Computed values

We ran DFT-r2SCAN on O substituting for N (site 1 of 3) in Ta2Nb4CN5 (P-6m2) (1 in 20) and found that its length of lattice vector a is 2.963 Å, its unit cell dimension c is 17.27 Å, its average of the 6 shortest interatomic distances from the doping site is 2.269 Å and its change in average atomic volume is 0.086 %.